With r2SCAN on r2SCAN+rVV10 geometries, we obtain for a Cl atom (bonded to Hf) of intact adsorbed HfCl4 on Ru(0001) (clean surface) (θ = 0.99 nm⁻²) a Bader atomic charge q(Cl) in the electronic ground state of -0.62 e, a Bader charge on core-ionised Cl, counting the hole's positive charge of 0.04 e and an increase in the adsorbate's Bader electron population with the core hole (an overestimate of the charge transfer) of 0.65.

With PBEsol ΔSCF on r2SCAN+rVV10 geometries, we obtain for a surface Ir atom (bonded to 9 Ir, and to C and Co of the adsorbate; 0.2 Å above the adsorbate-free surface's top heavy atom) beside intact adsorbed CoCp2 on Ir(111) (clean surface) (θ = 0.98 nm⁻²) (remark: its lab check passed, but had no case like this; partly dissociated, with a bond stretched by over 18%) an Ir 4f7/2 core-level binding energy (CLBE, Fermi-level reference, aligned to one measured peak) of 60.54 eV and an Ir 4f7/2 core-level shift with respect to the substrate line of -0.27 eV.

Calculations on N adatom on clean Ti(0001) (θ = 0.84 nm⁻²) with r2SCAN+rVV10 (remark: this method missed its lab check; the slab's magnetism is unchecked; the slab's magnetism is probably much exaggerated) yield an electronic adsorption energy ΔE_ads, exothermic negative of -7.81 eV and an E_ads (vs. ½ N₂) of -3.01 eV.

Calculations on gaseous Me2C=CH2 (name: isobutene) with ωB97X-D3(BJ) yield a ZPE of 2.956 eV.